Calculated properties

compound; symmetry; system; functional; remark; result
rhombohedral Cu2ClI; R-3m, rhombohedral; -; GFN1-xTB (tight binding); without LO-TO splitting; highest phonon wavenumber at q = 0 (without LO–TO splitting) 192 cm⁻¹
tetragonal Al2PtIr; P4/mmm, tetragonal; +3% biaxial strain in (001), no Poisson relaxation; SevenNet-0 (machine-learned potential); -; lowest q = 0 optical phonon frequency ν_opt (minus sign if imaginary) -53.10 cm⁻¹